InAl2Sb3 [Cmc2_1, #36] by r2SCAN+rVV10 => enthalpy of formation -0.2 eV/atom
CsBiO2 [C2/c, #15] by r2SCAN+rVV10 => enthalpy of formation -1.5 eV/atom
Sc2Si3 [P6/mmm] by DFT-r2SCAN => enthalpy of formation -0.6 eV/atom
CaTa2O6 (calcium metatantalate) [P-31m, #162] by DFT-HSE06 => enthalpy of formation -3.1 eV/atom
Ti2MnNi3Sb3 [C2, #5] by DFT-r2SCAN => enthalpy of formation -0.5 eV/atom
Ga2SnTe4 [I422, #97] by r2SCAN+rVV10 => enthalpy of formation -0.3 eV/atom
Na4Mg2CrSiO8 [P1, #1] by r2SCAN+U => enthalpy of formation -2.5 eV/atom
LiCaN4 [P4/mmm] by DFT-r2SCAN => enthalpy of formation -0.5 eV/atom
Rh2WO6 [P42/mnm] by r2SCANh => enthalpy of formation -1.6 eV/atom
Si5C2N4 [Cm, #8] by DFT-HSE06 => enthalpy of formation -0.8 eV/atom
MnInAlS4 [I-4, #82] by DFT-r2SCAN => enthalpy of formation -1.0 eV/atom
SF4 [Fdd2] by rev-vdW-DF2 => enthalpy of formation -1.7 eV/atom
CsMnO2 [Pbca] by r2SCAN+U => enthalpy of formation -1.8 eV/atom
RbPrSe4 [P4/nbm, #125] by r2SCAN+rVV10 => enthalpy of formation -1.4 eV/atom
K11Bi5O12 [Cm, #8] by r2SCAN+rVV10 => enthalpy of formation -1.5 eV/atom
KLiMgSbP [P4/nmm] by rev-vdW-DF2 => enthalpy of formation -0.6 eV/atom
BiSbTe4 [P3m1, #156] by DFT-r2SCAN => enthalpy of formation -0.1 eV/atom
CsIn3Te4 [C2/c, #15] by r2SCAN+rVV10 => enthalpy of formation -0.6 eV/atom
CuNbO3 [R3c] by DFT-r2SCAN => enthalpy of formation -2.1 eV/atom
Ac3Au3Sb4 [I-43d, #220] by DFT-r2SCAN => enthalpy of formation -1.1 eV/atom
ordered Mg0.5Zn0.5In [P4/mmm, #123] by r2SCAN+rVV10 => enthalpy of formation 0.0 eV/atom
Hg2Hf7O16 [R-3] by DFT-r2SCAN => enthalpy of formation -3.2 eV/atom
Zr4O5N [P-42m] by DFT-r2SCAN => enthalpy of formation -3.1 eV/atom
B1 lanthanum nitride by r2SCAN+rVV10 => enthalpy of formation -1.6 eV/atom [expt.: formation enthalpy = -1.55 eV/atom (298 K)]